Computed values

We ran vdW-DF3-opt2 on LaC8 [P6/mmm] and found that its V/N is 11 Å³/atom.
We ran SCAN on Ti3InN [Pmmm] and found that its V/N is 15 Å³/atom.
We ran r2SCAN meta-GGA on ordered InAs0.25P0.75 [Pm-3m, cubic] and found that its V/N is 21 Å³/atom.
When AuLaO2 [P63/mmc, hexagonal] is calculated with SCAN+rVV10, the V/N is 16 Å³/atom.